First-principles data

## [CoF3(OH)]2- (solvent: water), tetrahedral, quartet
ωB97M-V/SMD//B3LYP-D4 with no outer waters results
smallest WBI between Co and a bonded F atom: 0.22
largest Co–F Wiberg bond order: 0.23
WBO(Co–OH): 0.31

## monoanion [CoF4(H2O)2]⁻ in water solution, singlet with an octahedral ligand arrangement
ωB97M-V/SMD//B3LYP-D4 with no outer waters results
smallest WBI between Co and a bonded F atom: 0.37
largest Co–F Wiberg bond order: 0.42
cobalt–water Wiberg bond order (WBO): 0.28

## aqueous [CoF3(OH)(H2O)2]⁻, octahedral, singlet
ωB97M-V/SMD//B3LYP-D4 with no outer waters results
remark: a species may have a lower form
smallest WBI between Co and a bonded F atom: 0.36
largest Co–F Wiberg bond order: 0.40
WBO(Co–OH): 0.56
smallest Co–O(water) Wiberg bond index (WBI): 0.22
Co–H₂O Wiberg bond order (highest value): 0.27